Calculated properties

the reaction Zr(CH2)* → Zr* + CH2* on Al-terminated D023-ZrAl3(110) / RPBE//rev-vdW-DF2 / barrier height from the adsorbed reactant to the transition state: 0.82 eV
reaction Ru(dmpd)2* → Ru(dmpd)* + dmpd* on Ru(10-15) precovered with 1.2 dmpd per nm², 1.69 nm² cell, dmpd: 2,4-dimethylpentadienyl / optB88-vdW//rev-vdW-DF2 (remark: the same calculation in rev-vdW-DF2 missed its lab check on clean surfaces' barriers; an adsorbed state may be short-lived; a lower path may have been missed; the saddle is mainly another motion than the bond's breaking; DFT didn't follow the whole path) / barrier height from the adsorbed reactant to the transition state: 0.10 eV
surface step Ni(PF3)4(ads) → Ni(PF3)3(ads) + PF3(ads) on Al/Ni-terminated NiAl(110) with a preadsorbed CH3CH(CH2)CH3 coverage of 1.8 nm⁻², 1.64 nm² of surface per periodic cell / RPBE//rev-vdW-DF2 (remark: only an estimate, as no saddle converged; the reactant is unbound in this method, so this means little) / barrier height from the adsorbed reactant to the transition state: 2.43 eV
the reaction Al(N(CH3)2)2* → Al(N(CH3)2)* + N(CH3)2* on Al-terminated θ-CuAl2(001) precovered with 13.7 O per nm², 1.46 nm² cell / optB88-vdW//rev-vdW-DF2 (remark: the same calculation in rev-vdW-DF2 missed its lab check on clean surfaces' barriers; the surface itself rearranges; the layer rearranges into a lower form than its reference; the layer has a lower arrangement that the search missed; the saddle has no imaginary mode on a rigid slab; counts from the reactant's rearranged layer; may include a further rebuilding of the surface) / barrier height from the adsorbed reactant to the transition state: 0.17 eV
CF3C(O)CO* dissociation into CF3CO* and CO* on Ir(100) / optB88-vdW//rev-vdW-DF2 (remark: the same calculation in rev-vdW-DF2 missed its lab check) / barrier height from the adsorbed reactant to the transition state: 0.12 eV
CHCCC* → CCCC* + H* on the Sc/Si-terminated ScSi(010) surface (lattice constants c < a < b) / optB88-vdW//rev-vdW-DF2 (remark: the same calculation in rev-vdW-DF2 missed its lab check) / barrier height from the adsorbed reactant to the transition state: 1.27 eV
reaction Zn(C2H5)(dmap)* → Zn(C2H5)* + dmap* on Ni(111), dmap: 1-dimethylamino-2-propoxide / optB88-vdW//rev-vdW-DF2 (remark: the same calculation in rev-vdW-DF2 missed its lab check) / barrier height from the adsorbed reactant to the transition state: 0.21 eV / transition-state level on the energy profile, with the gas-phase reactant as zero: -2.24 eV
HCOOH* → HCO* + OH* on rhodium(111) with a preadsorbed acac layer of 1.3 acac per nm², 1.57 nm² cell, acac: acetylacetonate / optB88-vdW//rev-vdW-DF2 (remark: the same calculation in rev-vdW-DF2 missed its lab check on clean surfaces' barriers; the barrier may be too high, as the path starts above the reactants' lowest state) / barrier height from the adsorbed reactant to the transition state: 0.57 eV / activation barrier for the back reaction starting from separately adsorbed products: 0.65 eV
SiCl4(ads) → SiCl3(ads) + Cl(ads) on Si-terminated Mo3Si(110), CO-precovered at 3.0 nm⁻², 1.35 nm² of surface per periodic cell / rev-vdW-DF2 (remark: this method missed its lab check on clean surfaces' barriers; DFT didn't follow the whole path) / barrier height from the adsorbed reactant to the transition state: 0.34 eV
dissociation of adsorbed (CH3)2NNH2 to adsorbed N(CH3)2 and NH2 on the Mo(110) surface with CH2CHCH2 preadsorbed at a coverage of 2.7 nm⁻², 1.12 nm² of surface per periodic cell / RPBE//rev-vdW-DF2 (remark: the layer rearranges into a higher form than its reference, and a lower one may exist) / barrier height from the adsorbed reactant to the transition state: 0.64 eV / ΔETS relative to the clean surface (gas-phase reference for both): 0.96 eV
reaction Mo(HN(CH3)2)(N(CH3)2)2(NH2)* → Mo(N(CH3)2)2(NH2)* + HN(CH3)2* on Mo/N-terminated β-Mo2N(001) / RPBE//rev-vdW-DF2 (remark: the program warned about an electronic state; only an estimate, as no saddle converged) / barrier height from the adsorbed reactant to the transition state: 0.54 eV
the reaction SiCl4* → SiCl3* + Cl* on Ni/Si-terminated NiSi(111) precovered with 1.9 acac per nm², 1.54 nm² cell, acac: acetylacetonate / r²SCAN+rVV10//rev-vdW-DF2 (remark: the same calculation in rev-vdW-DF2 missed its lab check on clean surfaces' barriers; the barrier may be too low, as DFT didn't follow the whole path) / barrier height from the adsorbed reactant to the transition state: 0.94 eV / transition-state level on the energy profile, with the gas-phase reactant as zero: 0.40 eV